DFT results

Crystal, Symmetry, Case, Functional, Remark, Result
NbGaPb4O8, "Cmmm, no. 65", external pressure of 2 GPa, r2SCAN, -, cell volume per atom 14.1 Å3/atom
LaCmBr3Cl3, P-6, +3% uniaxial strain along [11-20], r²SCAN50, -, maximum site-projected spin moment 6.655 μ_B
Ba2SrZr2TiO9, P-3m1, -, r2SCAN, doubtful, harmonic mean of the directional hole effective masses 1.252 m_0
GaNaSe2, "Ibam, no. 72", -, rev-vdW-DF2, -, harmonic mean of the directional hole effective masses 0.610 m_0
Pt2NbLi, "P4/mmm, no. 123", -, PET-OMAD-S (machine-learned potential), -, B0 126 GPa
PdZrCa2O6, "Fm-3m, no. 225", -, PBEsol, -, formation energy from the elements -2.35 eV atom⁻¹
KS, P63/mmc, started as wurtzite, PBEsol, -, cell volume per atom 39.6 Å3/atom
SnCu2Sb, "Pmc21, no. 26", lattice parameters set to Au2SnSb values, PBEsol, -, mean nearest-neighbour distance 2.704 Å; mean distance d_avg of the 8 nearest atoms from the Cu site 2.829 Å
Rh2BaB2, "I4/mmm, no. 139", -, r2SCAN, -, formation energy from the elements -0.58 eV atom⁻¹
CuBa2LiO4, "P4/mmm, no. 123", -, r2SCAN, -, harmonic mean of the directional hole effective masses 1.125 m_0
Sn2Co4LuLa3, "Amm2, no. 38", external pressure of 1.5 GPa, PBEsol, -, cell volume per atom 19.9 Å3/atom
Au3Cr, "I4/mmm, no. 139", -, mBEEF, doubtful: it includes the strain energy of another functional's geometry, formation energy from the elements -0.13 eV atom⁻¹